Computed values

Formula	Case	Theory	Remark	Result
amorphous InGaZnO4	In atom (bonded to 6 O; to 5 O without the defect; 3.92 Å from the defect) at an O vacancy (charge +2; the missing O was bonded to 2 Ga and 1 Zn; nearest metals Ga at 2.1 Å, Zn at 2.2 Å, Ga at 2.6 Å, Zn at 3.0 Å and In at 3.2 Å)	DFT (r2SCAN)	such values missed their lab check, which had only other elements; a learned potential made the glass	¹¹⁵In quadrupolar coupling constant C_Q 150 MHz; electric field gradient asymmetry parameter 0.28
NH$_{2}$/NH-terminated amorphous Si$_{3}$N$_{4}$ (4.3 NH$_{2}$/nm², 4.3 NH/nm²)	reaction Mo(CO)6 → Mo(CO)5* + CO at a full inhibitor layer of benzotriazole (bound by benzotriazole + NH2* → C6H4N3* + NH3; 3.4 per nm²), 1.16 nm² supercell, gas pressure 10 Pa	transition-state theory on r2SCAN+rVV10	not checked against measurements; a higher saddle may lie on the way; from a constrained structure, not a true saddle; its edge-sharing tetrahedra may be unusually reactive; one patch of a glass that a learned potential made; the constraint may raise the top; the slab has a lower form; with estimated vibrations	log10 of net reaction events per site per second at 150 °C, disregarding competing reactions -32.5; log10 of net reaction events per site per second at 250 °C, disregarding competing reactions -26.3; log10 of net reaction events per site per second at 350 °C, disregarding competing reactions -22.1
alpha-phase Al$_{2}$O$_{3}$ with a clean exposed (0001) plane	ordered monolayer of the thiol C12H10S (R-SH → RS* + H*, R = biphenyl-4-yl, H* on a surface anion), packing density 5.11 molecules/nm², 2 per supercell	BEEF-vdW on rev-vdW-DF2 geometries	not checked against measurements	per-molecule reaction energy ΔE$_{r}$ (from the uncoated surface and gaseous reactant, ΔE$_{r}$ < 0 favorable) -1.23 eV
interstitial H near the interface of Al2O3 on Al0.25Ga0.75N(0001)	5.0 Å into the Al0.25Ga0.75N from interface 2, the N face, (000-1), of Al0.25Ga0.75N against Al2O3, bonded to 1 Ga + 1 N at charge +1, bonded to 1 Al + 2 Ga at charge -1	hybrid DFT (HSE06)	one site in one model	total spin moment in charge state +1 0.00 μ_B; shortest interatomic distance from the H atom to a bonded neighbour, N, charge state +1 1.008 Å; atomic charge of H in the intrinsic atomic orbital basis, charge state +1 0.24 e
reaction Mo(N(CH3)2)* + O* → Mo(CH3NCH2)* + OH* on Mo(110)	-	rev-vdW-DF2	this method missed its lab check	activation barrier with respect to the separately adsorbed reactants 1.48 eV
a free-standing (010) film of 6 cation layers cut from polar orthorhombic (Pca21) HfO2	polar axis c, 1×2 cell, bare	r2SCAN+rVV10	not checked against measurements	⟨d$_{bond}$⟩ in cation layer 1 from the surface (both faces averaged) 2.075 Å; ⟨d$_{bond}$⟩ in cation layer 2 from the surface (both faces averaged) 2.128 Å; ⟨d$_{bond}$⟩ in cation layer 3 from the surface (both faces averaged) 2.135 Å
an O vacancy holding two H in amorphous In-Ga oxide (In:Ga = 3:1)	-	DFT (r2SCAN)	a learned potential made the glass; not checked against measurements; in r2SCAN it would probably ionise first at some sites	lowest single-hop barrier, standard deviation over sites (q = 0, H moves among the metals) 0.27 eV
two-atom system of uncharged Zn and Sb in free space	lowest electronic state found, classical scattering, repulsive part of the potential, Sb projectile on a stationary Zn target, lab-frame energy	scalar-relativistic r2SCAN	not checked against measurements	nuclear contribution to the stopping cross section at 286 eV 576 eV Å²; nuclear contribution to the stopping cross section at 859 eV 1110 eV Å²; nuclear contribution to the stopping cross section at 2862 eV 2060 eV Å²; nuclear contribution to the stopping cross section at 8587 eV 3250 eV Å²